DFT results

Crystal  Space group  Theory  Remark  Relative energy vs. the I4/mmm polymorph [meV/atom]
orthorhombic NiCu3  Cmmm  RPA@r2SCAN  -  1.64
orthorhombic TaPt2  Immm  HSE12s  doubtful: it includes the strain energy of another functional's geometry  45.63